Calculations on zirconium cobalt arsenide (ZrCoAs) in P-42m with RPBE yield a theoretical band gap of 0.0 eV.

Calculations on B5As2Sb3 in R3m with PET-OMat-S (machine-learned potential) yield a volume of 17 Å³/atom.

Calculations on intermetallic Ir3Al4 in C2/m with GGA-PBEsol yield a mean distance from the Ir site to its first shell of neighbours of 2.597 Å.

Calculations on lanthanum ruthenium manganese oxide (La2RuMnO6) in Fm-3m with AM05 yield a theoretical band gap of 0.0 eV.

Calculations on zinc-blende SnC (+0.8% uniaxial deformation along [110]) with GGA-PBEsol yield an energy relative to the unstrained cell of 0.640 meV/atom.

With CHGNet 0.3.0 (machine-learned potential), we obtain for TiSiO4 in F-43m (at a pressure of 6 GPa) a volume of 20 Å³/atom.

With GGA-PBE, we obtain for ordered SrZr0.5Hf0.5O3 in Pmm2 an energy of formation of -3.3 eV/atom.

Calculations on intermetallic CaMg14Nb in P-6m2 ((0001)-plane biaxial strain: +1.6%) with GGA-PBE yield a density of states within about 0.4 eV of the Fermi level of 0.613 states/eV per atom.

With MACE-MPA-0 (machine-learned potential), we obtain for titanium niobium nitride (TiNb2N3) in P-3m1 a bulk modulus of 299 GPa.

With MACE-MPA-0+D3(BJ) (machine-learned potential), we obtain for barium magnesium phosphide (BaMg2P2) in P-3m1 a volume of 24 Å³/atom.

With PBE+D3(BJ), we obtain for Bi2O2Te in I4/mmm a density of states within about 0.2 eV of the Fermi level of 0.040 states/eV per atom, a shear modulus (Hill average) of 39.45 GPa, a Young's modulus (Hill average) of 101.1 GPa, an elastic constant C11 of 143.3 GPa, an elastic constant C12 of 69.66 GPa and an elastic constant C13 of 46.14 GPa.

With GGA-PBEsol, we obtain for ordered In0.5Ga0.5As0.5Sb0.5 in P3m1 an energy of formation of -0.1 eV/atom.